Relaxed structures from a DFT study of Nb on Hf's site next to interstitial N in HfO2 (P21/c)

They can include metastable forms, forms that only their symmetry keeps from distorting, and reference structures, such as a clean host or a free molecule. Many lattices were held, and may come from another functional. Learned potentials proposed many of the starting structures, and made any amorphous part.

A supercell with the defect (47 Hf, 1 N, 1 Nb and 96 O atoms, charge +1, net moment 1 μB), relaxed in HSE06:
145
Lattice="-4.2489 10.3633 -5.2169 4.2489 10.3633 5.2169 11.0918 -5.1816 -5.2374" pbc="T T T"
Hf 7.751 5.387 -8.921
O 6.201 6.537 -7.962
O 6.662 3.87 -7.725
O 6.632 9.076 -7.717
O 8.512 6.091 -7.065
O 8.49 11.225 -7.1
O 8.493 0.885 -7.033
O 3.378 6.068 -7.038
Hf 5.094 4.984 -6.748
Hf 5.069 10.144 -6.731
Hf 7.3 2.383 -6.308
Hf 2.19 7.555 -6.305
Hf 7.345 7.599 -6.307
O 9.036 -1.719 -6.028
O 3.91 3.483 -6.021
O 9.003 3.499 -6.018
O -1.207 8.649 -6.018
O 3.895 8.653 -6.014
O 8.948 8.818 -5.84
O 10.817 1.279 -5.351
O 5.763 6.464 -5.351
O 10.851 6.461 -5.373
O 10.907 -3.917 -5.34
O 5.742 1.267 -5.334
O 0.622 6.442 -5.334
O 0.625 11.638 -5.344
O 5.748 11.623 -5.339
O 10.854 11.619 -5.333
O 6.215 3.94 -5.108
O 1.101 9.118 -5.114
O 6.203 9.11 -5.099
O -2.015 11.933 -4.567
O 8.044 1.732 -4.427
O 2.935 6.896 -4.419
O 8.077 6.887 -4.444
O 2.946 12.065 -4.44
O 8.074 12.052 -4.447
Nb -0.418 13.046 -4.208
Hf 9.767 -2.367 -4.14
Hf 4.651 2.81 -4.142
Hf 9.737 2.851 -4.145
Hf -0.457 7.987 -4.134
Hf 4.66 7.98 -4.138
Hf 9.768 8.011 -4.109
Hf 4.655 13.168 -4.14
Hf 9.761 13.181 -4.133
Hf 6.874 0.218 -3.707
Hf 11.85 0.309 -3.744
Hf 1.76 5.395 -3.698
Hf 6.876 5.416 -3.703
Hf 11.991 5.403 -3.707
Hf 1.795 10.557 -3.703
Hf 6.879 10.573 -3.689
Hf 12.001 10.587 -3.684
Hf 6.877 15.762 -3.697
O 8.592 -0.866 -3.42
O 3.472 4.306 -3.405
O 8.58 4.323 -3.403
O -1.643 9.468 -3.385
O 3.485 9.479 -3.403
O 3.453 14.651 -3.402
O 8.591 14.671 -3.411
O 8.567 9.463 -3.335
O -1.868 13.599 -2.907
O 0.218 11.701 -2.79
O 5.309 1.334 -2.73
O 10.382 1.378 -2.724
O 0.2 6.517 -2.72
O 5.301 6.507 -2.723
O 10.436 6.516 -2.725
O 5.309 11.693 -2.73
O 10.428 11.711 -2.726
O 5.305 16.869 -2.723
O 5.781 -1.34 -2.505
O 0.678 3.838 -2.502
O 5.789 3.854 -2.489
O 10.903 3.86 -2.506
O 0.676 9.034 -2.497
O 5.785 9.022 -2.489
O 10.908 9.04 -2.494
O 0.603 14.199 -2.509
O 5.781 14.213 -2.506
O 2.51 0.866 -1.871
O 7.613 0.873 -1.823
O 2.493 6.029 -1.794
O 7.627 6.073 -1.821
O 12.748 6.061 -1.825
O 2.494 11.228 -1.812
O 7.623 11.255 -1.816
O 2.481 16.405 -1.807
Hf 4.214 -0.224 -1.556
Hf -0.891 4.96 -1.53
Hf 4.214 4.957 -1.531
Hf 9.341 4.976 -1.528
Hf -0.895 10.145 -1.521
Hf 4.224 10.143 -1.525
Hf 9.326 10.145 -1.511
Hf 4.216 15.329 -1.532
Hf -0.874 15.377 -1.431
Hf 1.332 2.347 -1.133
Hf 6.465 2.378 -1.109
Hf 11.562 2.375 -1.092
Hf 6.441 7.549 -1.075
Hf 1.33 7.563 -1.091
Hf 11.566 7.557 -1.089
Hf 1.331 12.74 -1.088
Hf 6.448 12.746 -1.092
Hf 1.338 17.93 -1.08
O 3.095 3.375 -0.831
O 8.155 3.479 -0.8
O 13.276 3.46 -0.81
O 3.042 8.635 -0.801
O 8.143 8.65 -0.776
O 3.034 13.829 -0.8
O 4.873 6.405 -0.105
O 9.998 6.438 -0.116
O 4.876 11.618 -0.123
O 0.259 3.935 0.122
O 5.321 3.866 0.147
O 10.475 3.92 0.106
O 0.235 9.118 0.114
O 5.339 9.091 0.114
O 10.468 9.104 0.108
O 0.256 14.298 0.128
O 5.346 14.292 0.105
O 0.239 19.466 0.123
O 2.046 6.899 0.793
O 7.177 6.88 0.806
O 12.314 6.894 0.786
O 2.07 12.082 0.794
O 7.189 12.081 0.781
O 2.072 17.266 0.8
Hf 3.775 7.981 1.087
Hf 8.898 7.976 1.079
Hf 3.786 13.167 1.073
Hf 5.99 5.382 1.537
Hf 6.011 10.573 1.499
N 2.624 4.299 1.554
O 2.609 9.484 1.816
O 7.721 9.474 1.802
O 2.617 14.672 1.818
O 4.415 6.502 2.508
O 4.442 11.69 2.486
O 4.918 9.021 2.722
Hf 3.358 10.143 3.695
